The (110) surface of AgInTe2 (I-42d) was studied in HSE06, as a correction to r2SCAN+rVV10, where its HSE06-calculated ionization energy (IE) equals 5.41 eV and its hybrid-functional (HSE06) electron affinity at the most stable facet equals 4.29 eV.
MgCd2ZnGe4N8 (No. 7) was studied in HSE06+D3, where its volume per atom equals 12.0 Å³ per atom.
Within HSE06, Tl32BiO3(PO4)(P2O7)7 (No. 156) is found to have a theoretical Eg of 2.18 eV.
Sr3IrO6 (No. 206) was studied in r2SCAN+rVV10, where its formation energy equals -2.20 eV/atom.
La2AlIrO6 (No. 14) was studied in PBEsol, where its G equals 61 GPa and its Young's modulus E equals 166 GPa.
The (041) facet of Ho2Ni2Pb (No. 65) (nonmagnetic calculation) was studied in r2SCAN, where its E_surf equals 1.15 J m-2.
SrCa2BiN (No. 123) was studied in PBEsol (remark: without spin-orbit coupling), where its theoretical Eg equals 0.11 eV.
Within r2SCAN+rVV10, Sb3O4F7 (No. 11) is found to have a formation energy of -2.04 eV/atom.
CaNd3Ta2N6 (No. 12) was studied in r2SCAN, where its formation energy equals -1.42 eV/atom.
Within r2SCAN+rVV10, the (10-11) facet of Hf2N2Te (No. 164) is found to have an E_surf of 1.03 J m-2.
Within r2SCAN, YPd5Hg2 (No. 139) is found to have a volume per atom of 17.5 Å³ per atom.
Within r2SCAN, ZnGaPS (No. 31) is found to have a volume per atom of 20.0 Å³ per atom.